First-principles data

Q: What does RPBE//r²SCAN+rVV10 give for the etch step CF3I(g) → CF3 (on 1 S) + I (on 1 Zn) (CF3I breaking its C-I bond) on bare ZnS(110) (zinc-blende phase) (periodic surface cell, 1.22 nm² in area) (remark: not checked against measurements)?
A: The adsorption energy before reaction (negative if bound) is 0.10 eV and the reaction energy relative to the separated reactants is 0.00 eV.